Simulation summary

compound	symmetry	functional	optical reflectivity R at 450 nm [%]	optical reflectivity R at 550 nm [%]	optical reflectivity R at 633 nm [%]	optical reflectivity R at 650 nm [%]
Sr3Al2Sn3	Cmcm	r²SCAN	54	50	47	46
MgPd3H	Pm-3m	r²SCAN	53	54	54	54
CaLaZn2	Fm-3m	r²SCAN	64	63	58	57
PrRhGe	Pnma	r²SCAN	45	49	43	44
TiRhP	P-62m	r²SCAN	47	49	49	51
Y2NbRu5Si2	P4/mbm	r²SCAN	52	54	50	49
RhAl6	Cmcm	r²SCAN	70	69	69	68
CaLaTeSe	R3m	r2SCAN+rVV10	19	14	15	16
Ni2RuInC	P4/mmm	r²SCAN	40	45	50	50
CaSnSb	P4/nmm	r2SCAN+rVV10	39	46	47	48
Ba2AgAu2	C2/m	r²SCAN	40	53	56	56
MgAg2Ga	P4/mmm	r²SCAN	61	78	84	84
Ti4VN4	I4/m	r²SCAN	58	60	63	63
Ca4CuAg	C2/c	r²SCAN	63	74	75	75
Pt7Ag5	Pmm2	r²SCAN	60	67	70	71
Zr4AuSnC2	P-6m2	r²SCAN	46	51	44	43